Computed values

1. dissociation of adsorbed Al(N(CH₃)₂)2Cl into adsorbed Al(N(CH₃)₂)Cl and N(CH₃)₂ on Al/Sc-terminated Al₃Sc(111): harmonic transition-state theory on r²SCAN+rVV10//rev-vdW-DF2 (remark: the same calculation in rev-vdW-DF2 missed its lab check on barriers) log10 of the rate constant of the forward reaction in s⁻¹ at 200 °C 6.2, log10 of the rate constant of the forward reaction in s⁻¹ at 300 °C 7.4, log10 of the rate constant of the forward reaction in s⁻¹ at 400 °C 8.3, log10 k_b (s⁻¹ per site, unit coverages) at 300 °C 7.6, log10 of the reactive sticking coefficient at 300 °C 0.0
2. ZnInGaO₄ in R3m, rhombohedral, N_O defect, ordered configuration, O site (3 Ga, 1 Zn neighbors), charge state q = 0, 1 unpaired e⁻: r²SCAN distance of the nitrogen atom from its nominal lattice position 0.02 angstrom
3. reaction Rh(cod)(Cp)* → Rh(cyclo[CCHCHCHCH])(cod)* + H* on Rh(111) precovered with 5.7 NH per nm², 1.57 nm² cell, cod: 1,5-cyclooctadiene: RPBE//rev-vdW-DF2 (remark: it binds differently on the clean surface) ΔE_TS relative to the clean surface (gas-phase reference for both) 0.94 eV
4. chlorinated rutile TiO2(110), with 2.6 terminal Cl and 2.6 bridging Cl per nm², surface O atom (bonded to 3 Ti; 2.4 Å below the surface's top heavy atom; one of 12 alike): r²SCAN on r²SCAN+rVV10 geometries Bader effective charge of oxygen in the ground state -1.18 e, final-state Bader charge of O, including the core-hole charge -0.77 e, spread of the O 1s initial-state shifts across like atoms (highest minus lowest) 0.07 eV